DFT results

compound; space group; case; functional; remark; ballistic conductance normalized to the clean-film value in the same crystallographic direction
NbP; I4_1md, tetragonal; isolated 0.66 nm thick (112) slab, 6 atomic layers thick, different top and bottom surfaces, ordered adsorption of O (3.4 atoms/nm²) on the Nb-terminated top only, conduction along [1-10] at 300 K; PBEsol on rescaled r2SCAN geometries; "not checked against measurements; for the clean film: functionals differ widely on its moments"; 0.431
TaP; I41md; free-standing 1.14 nm thick (001) film, 8 atomic layers, unlike faces with the top one Ta-terminated, with 9 F atoms/nm² adsorbed in an ordered layer on the top face, 300 K, current along the more conductive in-plane <100> axis; RPBE on rescaled r2SCAN geometries; "not checked against measurements; for the clean film: functionals differ widely on its moments"; 0.973
NbAs; I4_1md, tetragonal; isolated 2.95 nm thick (001) slab, thickness: 20 atomic layers, termination: asymmetric (Nb on top), top-side adsorbate: ordered O at 8.3 atoms/nm², temperature: 300 K, transport axis: in-plane <100> with the higher conductance; r2SCAN meta-GGA; "not checked against measurements; for the clean film: magnetic here, unlike the bulk, perhaps spuriously"; 0.995
Al3Sc; Pm-3m; free-standing 0.71 nm thick (111) film, 3 atomic layers, with 3.5 O atoms/nm² adsorbed in an ordered layer on the top face, 300 K, current along [10-1]; RPBE on rescaled r2SCAN geometries; "not checked against measurements; for the clean film: very sensitive to the Fermi level"; 1.19
TaN; P-6m2, hexagonal; isolated 1.3 nm thick (0001) slab, 9-atomic-layer slab, Ta termination on both surfaces, ordered F overlayer adsorbed on the upper one at a coverage of 6.7 atoms/nm², 300 K, current ∥ [1-100]; RPBE on rescaled r2SCAN geometries; "not checked against measurements; a slightly lower magnetic state may exist; for the clean film: functionals differ widely on its moments"; 0.610